Within r2SCAN, the Al4InN2P3(11-20) surface in R3m, No. 160 (thickness t = 3.6 Å) is found to have a surface energy σ of 0.57 J m-2.
A neutral In-on-Zr antisite defect (In_Zr) (13-fold site) in In2PdPt2Zr3Mg in Cm, No. 8 (27-atom supercell, referenced to the pure elements) was studied in HSE06 (remark: doubtful: it includes the strain energy of another functional's geometry), where its E_form equals 1.32 eV.
Within HSE06, an In-for-Mg substitution (In_Mg) in Ca-Mg-Ga compound CaMgGa2 in Fm-3m, No. 225 (1 out of 8) (remark: doubtful: it includes the strain energy of another functional's geometry) is found to have a ΔE_sub of 0.37 eV.
Zn3Hg2S4Se in I-4m2, No. 119 was studied in HISS+SOC, where its conduction-band effective mass equals 0.16 m₀.
Mo3RuCo2Si3 (molybdenum ruthenium cobalt silicide) in P3m1, No. 156 was studied in r2SCAN, where its lattice parameter a equals 3.944 Å and its length of lattice vector c equals 9.900 Å.
PrScPt2Ge2 (praseodymium scandium platinum germanide) in C2/m, No. 12 was studied in SOGGA11, where its average DOS within approximately ±0.4 eV of the Fermi level equals 1.110 states/eV per atom, its DOS spin polarization near E_F equals 63.72 % and its maximum local spin moment equals 1.878 μB.
Within PBEsol, a (110) slab of Hf-Rh-Co compound Hf3RhCo2 in P4/mmm, No. 123 (thickness t = 8.9 Å) is found to have an average DOS within approximately ±0.2 eV of the Fermi level of 0.713 states/eV per atom, a DOS spin polarization near E_F of -1.00 % and a maximum local spin moment of 0.185 μB.
Within HSE06, a (11-20) slab of Ba-Sr-Mg-In compound BaSr2Mg2In2 in R-3m, No. 166 (thickness t = 13.0 Å) is found to have an average DOS within approximately ±0.2 eV of the Fermi level of 0.548 states/eV per atom.
An Ag-for-Bi substitution (Ag_Bi) in Ti-Zn-Bi compound Ti6ZnBi in P-6m2, No. 187 (1 out of 6) was studied in r2SCAN (remark: doubtful: the average over energy may be far from the value at the Fermi level itself, and can even change the other way), where its average DOS within approximately ±0.4 eV of the Fermi level equals 1.084 states/eV per atom.
A neutral Mg-on-Gd antisite defect (Mg_Gd) in Mg-Gd compound Mg3Gd in Fm-3m, No. 225 (32-atom supercell) was studied in MS0 (remark: not the ground state; doubtful), where its average DOS within approximately ±0.4 eV of the Fermi level equals 0.460 states/eV per atom, its DOS spin polarization near E_F equals -2.29 %, its net μ_spin per cell equals 36.9 μB and its maximum local spin moment equals 7.268 μB.
the Ta-Nb-Au compound Ta3Nb2Au in P4/mmm, No. 123 was studied in r2SCAN-L, where its average DOS within approximately ±0.2 eV of the Fermi level equals 0.944 states/eV per atom.
Within WC+SOC, ordered MgTe0.75S0.25 in Amm2, No. 38 is found to have a conduction-band effective mass of 0.23 m₀.
Sr2InGaO5 (strontium indium gallium oxide) in Ima2, No. 46 was studied in r2SCAN, where its conduction-band effective mass equals 0.31 m₀.
A neutral O vacancy defect (Vac_O) in MnO2 (manganese dioxide) in Fd-3m, No. 227 (24-atom supercell) was studied in r2SCAN (remark: not the ground state), where its average outward displacement of the defect's nearest neighbors equals 0.017 Å and its largest displacement magnitude among host-lattice atoms equals 0.051 Å.
The (110) surface of Ti8Ta in I4/mmm (18.4 Å film) was studied in PBEsol, where its electron work function equals 4.28 eV.
A neutral V vacancy (site 3 of 3) in KV5S8 in C2/m (28-atom cell, from the pure elements) was studied in r2SCAN, where its E_form equals 3.34 eV.